First-principles data

Within DD-r2SCAN, a N interstitial defect (Nᵢ) in B4 zinc monoxide (in its lowest form at each charge) (remark: not checked against measurements) is found to have an algebraically smallest eigenvalue of Pij, the elastic dipole tensor, in the 0 charge state (positive if the crystal expands) of 10.3 eV, a median of the three elastic dipole tensor eigenvalues for the defect with charge 0 (positive when the crystal tends to expand) of 10.5 eV and a P1 in the 0 charge state (elastic dipole principal values ordered P1 ≥ P2 ≥ P3, positive for dilatation of the crystal) of 13.5 eV.

the electron-induced dipolar dissociation of gaseous SnOI into O⁻ and SnI⁺ was studied in PBE0-D3(BJ)//ωB97X-D3(BJ) (remark: not checked against measurements), where its 0 K thermochemical threshold energy equals 8.97 eV.